Computed values

When intermetallic SrAgSn2 (space group Cmcm) is calculated with r2SCAN, the interband ε2 averaged over 800–2500 nm is 27.

When Cu2Cr3TaS8 (copper chromium tantalum sulfide) (space group Pmma) is calculated with r2SCAN, the nearest-neighbour bond length d(Cu–S) is 2.23 Å, the nearest-neighbour bond length d(Cr–S) is 2.37 Å and the nearest-neighbour bond length d(Ta–S) is 2.44 Å.

We ran r2SCAN on intermetallic Y4Pd12Zn (space group Im-3m) and found that its real part ε1 of the complex permittivity for 633 nm light is 7.3 and its optical dielectric constant (imaginary part, 633 nm) is 26.

We ran r2SCAN on YCo2SiB (space group I4mm) and found that its V/N is 13 Å³/atom.

When BaAgAu2Ga2 (space group P-3m1) is calculated with r2SCAN, the barium 5p occupation number per atom is 6.0, the barium 5p band centre (filled states only, Fermi level at zero) is -13.82 eV, the silver 4d occupation number per atom is 9.8, the silver 4d band centre (filled states only, Fermi level at zero) is -4.85 eV, the gold 5d occupation number per atom is 9.6 and the gold 5d band centre (filled states only, Fermi level at zero) is -4.93 eV.

We ran r2SCAN on intermetallic La3Ir2Zn4 (space group C2/m) and found that its N_5d(EF) of La in states/(eV·La atom) is 0.91, its N_4f(EF) of La in states/(eV·La atom) is 0.10, its N_5d(EF) of Ir in states/(eV·Ir atom) is 0.33 and its N_3d(EF) of Zn in states/(eV·Zn atom) is 0.010.

We ran r2SCAN on Y5Pt2Ge5 (yttrium platinum germanide) (space group C2/m) and found that its ρλ product along the least favorable axis is 74.0 ×10⁻¹⁶ Ω m².

We ran r2SCAN+rVV10 on RbCeAlS4 (rubidium cerium aluminum sulfide) (space group P21/m) and found that its V/N is 26 Å³/atom.

When LaCo2GaN (lanthanum cobalt gallium nitride) (space group Cmcm) is calculated with r2SCAN, the magnitude of the Co quadrupole coupling constant is 36.7 MHz, the highest NQR transition frequency for Co is 7.83 MHz, the Vzz at the Ga nucleus is 5.74 ×10²¹ V/m², the electric field gradient asymmetry η at the gallium nucleus is 0.19, the magnitude of the Ga quadrupole coupling constant is 23.7 MHz and the highest NQR transition frequency for Ga is 11.9 MHz.

We ran r2SCAN+U on Mn6O5F7 (space group C2) and found that its ratio of bulk modulus to shear modulus is 2.72, its longitudinal speed of sound is 6.67 km s⁻¹, its shear-wave speed cs is 3.31 km s⁻¹, its Debye-averaged speed of sound is 3.72 km s⁻¹, its TD is 493 K and its minimum lattice contribution to the thermal conductivity is 1.5 W m-1 K-1.

When intermetallic Ba3Zn4Sn4 (space group Immm) is calculated with r2SCAN, the bulk modulus B is 43 GPa.

We ran r2SCAN+rVV10 on CsPuCl14 (cesium plutonium chloride) (space group C2) and found that its cesium 5p occupation number per atom is 6.0, its cesium 5p band centre (filled states only, Fermi level at zero) is -6.28 eV, its plutonium 6d occupation number per atom is 2.5, its plutonium 5f occupation number per atom is 4.8, its plutonium 5f band centre (filled states only, Fermi level at zero) is -1.64 eV and its chlorine 3p occupation number per atom is 5.1.

When V4CN (space group P21/c) is calculated with r2SCAN, the bare plasma frequency ωpl is 3.90 eV, the root-mean-square Fermi velocity is 3.39 ×10⁵ m/s, the product of electrical resistivity ρ and carrier mean free path λ is 11.6 ×10⁻¹⁶ Ω m², the min. plasma freq. is 3.70 eV, the maximum plasma frequency is 4.21 eV and the resistivity–mean free path product along the best axis is 10.1 ×10⁻¹⁶ Ω m².

We ran r2SCAN on Rb2Zn3O4 (rubidium zinc oxide) (space group C2/c) and found that its avg. Bader vol. (Rb) is 23.5 Å³, its avg. Bader vol. (Zn) is 10.9 Å³ and its avg. Bader vol. (O) is 14.8 Å³.

When Ni3PdO6 (space group R3) is calculated with r2SCAN+U, the average electron effective mass is 1.70 m0.

We ran r2SCAN+U on BiMnSbO6 (space group P42nm) and found that its N_6s(EF) of Bi in states/(eV·Bi atom) is 0.21, its N_6p(EF) of Bi in states/(eV·Bi atom) is 0.010, its N_3d(EF) of Mn in states/(eV·Mn atom) is 0.32, its N_5s(EF) of Sb in states/(eV·Sb atom) is 0.030, its N_5p(EF) of Sb in states/(eV·Sb atom) is 0.014 and its N_2p(EF) of O in states/(eV·O atom) is 0.12.